Computed values

* WMnMg2O6 (R3, rhombohedral), start: HSE06: spin-polarised G0W0 from HSE06 onset of empty d states above EC in HSE06-based G0W0 0.00 eV